DFT results

Calculations on substitutional Cd on the Si site in β-Si3N4 (space group P63/m, hexagonal) (charge 0, spin 1, about Cs symmetry, nucleus: Si with 4 N at 1.72 to 1.73 Å, 1.73 Å from the atom with the most spin) with r2SCAN on HSE06 geometries (remark: the isotropic part lacks core polarization) yield an isotropic hyperfine constant a(²⁹Si) of 13.8 MHz and a ²⁹Si anisotropic hyperfine parameter b (with A∥ = a + 2b) of -0.11 MHz.

With DD-PBE0 on HSE06 geometries, we obtain for Au on Si's site next to interstitial Cr in diamond cubic Si (space group Fd-3m) (charge +1, spin 1, about C3v symmetry, nucleus: Si with 3 Si at 2.35 to 2.40 Å, 1 Au at 2.49 Å and 1 Cr at 2.72 Å, 2.72 Å from the atom with the most spin, mean of 3 alike) (remark: may be spin-contaminated; the isotropic part lacks core polarization) an isotropic hyperfine constant a(²⁹Si) of 44.7 MHz and a ²⁹Si anisotropic hyperfine parameter b (with A∥ = a + 2b) of 9.59 MHz.

With DD-PBE0 on HSE06 geometries, we obtain for a F–Sc defect pair (F_{C}–Sc_{Si}) in 4H-SiC (4H polytype, charge +1, spin 1/2, on the hexagonal site of C and the quasi-cubic site of Si, about Cs symmetry, nucleus: Si with 4 C at 1.87 to 1.90 Å, 2.92 Å from the atom with the most spin, mean of 2 alike) (remark: the isotropic part lacks core polarization) an isotropic hyperfine constant a(²⁹Si) of -28.8 MHz and a ²⁹Si anisotropic hyperfine parameter b (with A∥ = a + 2b) of -2.11 MHz.